Computed values

Task: estimate the r²SCAN ΔSCF on r²SCAN+rVV10 geometries result for an In atom (in C6H18ClInSbSi2; bonded to Cl and Sb, and to 2 O of the surface) of the adsorbed product of the step O-InCl2* + Sb(SiMe3)3 → O-InCl(Sb(SiMe3)2)* + SiMe3Cl (earlier: InCl3 monomer binds at O-H and loses Cl as HCl) on (101) surface of α-cristobalite SiO2 with a single-silanol density of 4.9 nm⁻² (θ = 0.61 nm⁻²) (remark: its lab check passed, but had no case like this; its calibration, in a metal, may not carry over; the product may have lower forms; less sure, as electrons probably drifted into a level that the hole pulls down).
Answer: In 3d5/2 BE (vs. E_vac of the adsorbate-free surface, one-point calibration to experiment) 450.79 eV

Task: estimate the PBEsol ΔSCF on r²SCAN+rVV10 geometries result for an In atom (in C2H6In; bonded to 2 C, and to 2 O of the surface) of the adsorbed product of the step O-H* + InMe3 → O-InMe2* + CH4 on dimerized Ge(100) (2×1) fully covered by OH/H pairs, one per dimer, with the OH groups in line along one side of the row (θ = 0.78 nm⁻²) (remark: its lab check passed, but had no case like this; its calibration, in a metal, may not carry over; the product may have lower forms).
Answer: In 3d5/2 BE (vs. E_vac of the adsorbate-free surface, one-point calibration to experiment) 449.14 eV